According to r2SCAN+rVV10 shifted to the HSE06 gap, C14H10Ag2N2O9 (C2/c) has a direct absorption edge (α = 1 μm⁻¹) of 3.60 eV, a calculated blueshift of the absorption onset from the bandgap of 0.26 eV, a direct absorption edge (α = 10 μm⁻¹) of 4.07 eV, an absorption coefficient at 589 nm from direct transitions of 0.00 per μm and an ideal PCE at 0.5 μm absorber thickness (direct transitions only) of 0.9 %.
According to r2SCAN+rVV10 shifted to the HSE06 gap, C2H3ClCuN (Pnma) has a direct absorption edge (α = 1 μm⁻¹) of 4.59 eV, a calculated blueshift of the absorption onset from the bandgap of 0.32 eV, a direct absorption edge (α = 10 μm⁻¹) of 4.72 eV, an absorption coefficient at 589 nm from direct transitions of 0.00 per μm and an ideal PCE at 0.5 μm absorber thickness (direct transitions only) of 0.0 %.
At the r2SCAN shifted to the HSE06 gap level, KBaPaO4 (I4mm) shows a direct absorption edge (α = 1 μm⁻¹) of 5.83 eV, a calculated blueshift of the absorption onset from the bandgap of 0.64 eV, a direct absorption edge (α = 10 μm⁻¹) of 6.22 eV, an absorption coefficient at 589 nm from direct transitions of 0.00 per μm and an ideal PCE at 0.5 μm absorber thickness (direct transitions only) of 0.0 %.
According to r2SCAN shifted to the HSE06 gap, Ag3Mg2P5O16 (P2/c) has a direct absorption edge (α = 1 μm⁻¹) of 5.51 eV, a calculated blueshift of the absorption onset from the bandgap of 1.06 eV, a direct absorption edge (α = 10 μm⁻¹) of 7.51 eV, an absorption coefficient at 589 nm from direct transitions of 0.00 per μm and an ideal PCE at 0.5 μm absorber thickness (direct transitions only) of 0.0 %.